r2SCAN meta-GGA gives the (111) surface of Fe5Ga2Si (P4/mmm) a surface energy of 1.82 J/m2. r2SCAN meta-GGA predicts that the yttrium vanadium tungsten oxide Y₃₆VW₅O₇₂ (P-1) (remark: the magnetic order is undecided) has a largest atomic moment of 0.03 μB, a magnetisation of 0.01 T and a size of the spin polarisation at Fermi level of 61 %.